When PdPt2NiSi4 in Pm is calculated with DFT-r2SCAN, the unit-cell parameter a is 5.458 Å, the b-axis length is 3.515 Å, the cell parameter along the c axis is 5.943 Å, the density is 9.722 g/cm3, the mean nearest-neighbor separation is 2.374 Å and the β (conventional cell) is 90.06 °. We ran WC on MnCoPd2 in Pmmm (+0.5% uniaxial strain along [001]) and found that its DOS within ~0.2 eV of E_F is 0.853 states/eV per atom, its average v_F is 3.013 10⁵ m/s, its DOS spin polarization near E_F is -62.75 % and its maximum spin magnetic moment on a single atom is 3.753 μ_B.